*NHN → *N₂ + *H over Mo(110) / RPBE//rev-vdW-DF2 / barrier height from the adsorbed reactant to the transition state: 1.18 eV
gas-phase dissociative electron attachment e⁻ + SeMe(NCO) → SeMe⁻ + NCO / r2SCAN-D4//ωB97X-D3(BJ) (remark: not checked against measurements) / thermochemical threshold at 0 K: 0.87 eV
reactant complex of the gas-phase ligand exchange Rh(acac)3 + BH3 → RhH(acac)2 + BH2OC(CH3)(CHC(CH3)(O)), singlet; acac: acetylacetonate / r2SCAN-D4//ωB97X-D3(BJ) (remark: not checked against measurements) / ΔH_298 with respect to the isolated reactants: -65.4 kJ mol⁻¹
a-Al₂O₃ slab with 7.2 surface OH per nm², reaction CHO2* + H2 → HCOOH + H* at a full inhibitor layer of HCOOH (bound by HCOOH + OH* → CHO2* + H2O; 4.5 per nm²), 1.11 nm² surface unit cell / ωB97M-V//r2SCAN+rVV10 (remark: r2SCAN+rVV10 missed its lab check on layers' densities and losses; one patch of a glass that a learned potential made; the slab has a lower form) / activation energy Ea referenced to the adsorbed state: 1.71 eV / transition-state level, with the zero of energy at the separated reactants: 1.61 eV / energy change of reaction from isolated reactants to adsorbed products: 1.29 eV / reaction energy including product desorption, relative to the separated reactants: 2.19 eV / by-product desorption energy: 0.90 eV
hexagonal gallium nitride, complex formed by F on the N site and Al on the Ga site (FN–AlGa), charge +2, atom: N with 1 Al at 1.85 Å and 3 Ga at 1.96 to 1.98 Å, 1.8 Å from the defect / r2SCAN ΔSCF (remark: such values missed their lab check) / N 1s core-level shift relative to the perfect crystal: 0.73 eV / initial-state contribution to the N 1s core-level shift relative to the perfect crystal: 0.58 eV / final-state contribution to the N 1s core-level shift relative to the perfect crystal: 0.15 eV
beta-silicon nitride, complex formed by C on the Si site and C on the N site (CSi–CN), charge -1, on the N site with 3 Si at 1.73 to 1.74 Å, atom: C with 1 C at 1.37 Å and 2 N at 1.46 Å, part of the defect / HSE06 ΔSCF on r2SCAN geometries (remark: such values missed their lab check) / C 1s XPS chemical shift vs. C on the Si site (q = 0): -2.77 eV
low-density non-crystalline InGaZnO₄ (mass density 5.24 g/cm³), O atom (bonded to 2 In, 1 Ga and 1 Zn; 3.99 Å from the defect) at an O vacancy holding one H (charge +1; as H on metal; the missing O was bonded to 2 Ga and 2 Zn; nearest metals Ga at 1.8 Å, Ga at 1.9 Å, Zn at 2.6 Å, Zn at 3.3 Å and Zn at 3.6 Å) / r2SCAN (remark: such values missed their lab check; a learned potential made the glass) / electric quadrupole coupling constant C_Q of the O-17 nucleus: 3.12 MHz / electric field gradient asymmetry parameter: 0.39
the reaction SiCl2CH2CHCH2* → SiClCH2CHCH2* + Cl* on Co/Si-terminated CoSi(100) / RPBE//rev-vdW-DF2 / barrier height from the adsorbed reactant to the transition state: 0.55 eV
(0001) facet of wurtzite-type ZnO bearing 5.6 bridging hydroxyl (OH) groups per square nanometer, RuO4 adsorbed, lateral cell area 1.08 nm², under 10 Pa of gas / transition-state theory on rev-vdW-DF2//r2SCAN+rVV10 (remark: not checked against measurements; includes a rearrangement of the surface; the polar slab has an unscreened field) / log10 θ_mol,eq (fractional, non-reactive) at 250 °C: -5.1
the gas-phase reaction Hf(CH3O)3Cp + SiH3OH → Hf(OSiH3)(CH3O)2Cp + CH3OH, second reactant: a molecular model of a lone silanol, in its smallest model; surface modeled: silica / PBE0-D3(BJ)//ωB97X-D3(BJ) (remark: not checked against measurements) / enthalpy of reaction at 298 K: -24.6 kJ mol⁻¹
cubic gallium arsenide, C interstitial (Cᵢ), charge 0, spin 1, about Cs symmetry, nucleus: Ga with 1 C at 1.97 Å and 3 As at 2.43 to 2.54 Å, 1.97 Å from the atom with the most spin, the lower in isotropic coupling's size of 2 such / PBEsol on HSE06 geometries / site spin magnetisation (Voronoi-cell integration): 0.030 electrons
hexagonal SiC (silicon carbide) (P6₃mc, No. 186), Si-site Ga impurity at the basal 30° Shockley partial dislocation with C core, 4H polytype, Burgers vector 1/3⟨1-100⟩, line along ⟨11-20⟩, glide plane (0001), core structure: glide set, with its core atoms paired along the line, one defect per 12.3 Å of line / r2SCAN (remark: not checked against measurements) / 0/-1 charge-state transition energy at the dislocation core, referenced to the bulk valence band edge: 0.56 eV / 0/-1 charge-state transition energy in the bulk crystal, away from the dislocation, referenced to the bulk valence band edge: 0.13 eV
gaseous Al(N(CH3)2)3, partial pressure 10 Pa in 100 Pa of N₂ / unimolecular rate theory on ωB97M-V//PBE0-D3(BJ) (remark: this method missed its lab check on main-group rates; the vapour is mostly oligomers, which may decompose faster; faster routes may be missing) / log10 of the total one-step unimolecular decomposition rate by way of monomers in s⁻¹ (100 °C): -18.9 / log10 of the total one-step unimolecular decomposition rate by way of monomers in s⁻¹ (200 °C): -10.5 / log10 of the total one-step unimolecular decomposition rate by way of monomers in s⁻¹ (300 °C): -5.0 / log10 of the total one-step unimolecular decomposition rate by way of monomers in s⁻¹ (400 °C): -1.2 / temperature at which the total one-step unimolecular decomposition rate by way of monomers reaches 0.01 s⁻¹: 375 °C
Si0.5Ge0.5(100), with OH on each dimer's Si and H on its Ge, on alternate sides of the row, C atom (in C5H8O2; bonded to O and 2 C) of reacted acetylacetone (enol) (inserted into a surface Ge-Si bond), coverage 0.82 per nm² / r2SCAN ΔSCF on r2SCAN+rVV10 geometries (remark: one random arrangement of the alloy; other products may be lower; less sure, as electrons probably drifted into a level that the hole pulls down) / BE(C 1s) relative to E_vac of the surface prior to adsorption (single-line experimental calibration): 290.65 eV
Rh (Fm-3m), in compression along [111], other stresses relaxed / r2SCAN (remark: run without spin, though a magnetic state lies lower at the highest stress; past the first instability in r2SCAN) / [11̄0] lateral strain at a longitudinal compressive strain of 17%: 9.7 % / [11̄0] lateral strain at a longitudinal compressive strain of 18%: 11.9 %
rhombohedral B₁₃N₂ / rev-vdW-DF2 (remark: not checked against measurements; has imaginary modes) / formation energy from the elements (from α-boron and N₂ gas): -0.23 eV per atom
MnP-type palladium monosilicide (Pnma, No. 62) / PBEsol (remark: not checked against measurements) / squared Drude plasma frequency (ħω_p)² along a: 35.2 eV² / square of the intraband plasma energy along the b axis: 27.3 eV² / c-axis Drude plasma energy squared: 23.4 eV²
Si₂H₆_ad → 2 SiH₃_ad on Ni/Si-terminated NiSi(111) / harmonic transition-state theory on r2SCAN+rVV10//rev-vdW-DF2 (remark: the same calculation in rev-vdW-DF2 missed its lab check on barriers) / 200 °C forward rate constant, log10(k/s⁻¹): 7.5 / 300 °C forward rate constant, log10(k/s⁻¹): 8.5 / 400 °C forward rate constant, log10(k/s⁻¹): 9.1 / log10 of the reverse rate constant in s⁻¹ at 300 °C, per site at unit coverages: -5.5 / base-10 logarithm of the reactive sticking coefficient at 300 °C: -3.2
F⁺ elimination from MgF(NH₂)⁺ in vacuum to yield Mg(NH₂) / ωB97M-V//ωB97X-D3(BJ) (remark: not checked against measurements) / E_diss at 0 K: 14.56 eV
extra Sr atom in organosilicate glass (SiCOH) with CH₂ as a quarter of its bridges, charge state 0, averaged over the lowest-energy site in each cell / r2SCAN (remark: this method missed its lab check; the glass is a bond-switching model) / nearest-neighbour distance from Sr: 2.33 angstrom
bare anatase TiO2(101), ordered monolayer of the sulfonic acid C18H38O3S (R-SO3H → RSO3* + H*, R = octadecyl, H* on a surface anion) / BEEF-vdW on rev-vdW-DF2 geometries (remark: not checked against measurements; a small difference, which magnifies errors) / reaction energy per additional molecule as coverage goes from 2.58 to 3.45 nm⁻² (negative if favourable): -2.2 eV / reaction energy per additional molecule as coverage goes from 3.45 to 5.17 nm⁻² (negative if favourable): -1.2 eV
baddeleyite-type hafnium oxide, Ag on the Hf site (AgHf), μ_tot(q = +1) = 0 μB, μ_tot(q = 0) = 1 μB / HISS (remark: one charge is never the lowest (negative U); this method missed its lab check) / charge-state transition level (+/0) referenced to the VBM: 1.98 eV / charge-state transition level (+/0) under the CBM: 4.60 eV
otherwise H-covered Si(110), reaction Si3H8(g) → Si2H5* + SiH3* (dissociative adsorption) at two bonded surface atoms (bare Si and bare Si), 1.25 nm² cell / transition-state theory on RPBE//r2SCAN+rVV10 (remark: r2SCAN+rVV10 missed its lab check on barriers; a lower path may exist) / log₁₀ of the rate of crossing the barrier from the gas, per free site, in s⁻¹, at p = 1 Torr and T = 400 °C: -5.4 / log₁₀ of the rate of crossing the barrier from the gas, per free site, in s⁻¹, at p = 1 Torr and T = 600 °C: -4.1 / log₁₀ of the rate of crossing the barrier from the gas, per free site, in s⁻¹, at p = 1 Torr and T = 800 °C: -3.2 / log₁₀ of the rate of crossing the barrier from the gas, per free site, in s⁻¹, at p = 1 Torr and T = 1000 °C: -2.6
cubic Cu (copper) (Fm3̄m, No. 225), (111) cleavage through a layer of substitutional Rh on Cu sites, 4.52 Rh atoms/nm² (1 per 4 primitive surface cells), charge-neutral supercell, cleaved between atomic layers 2.06 Å apart / r2SCAN (remark: not checked against measurements) / relaxed W_sep (total for the two surfaces): 3.26 J m-2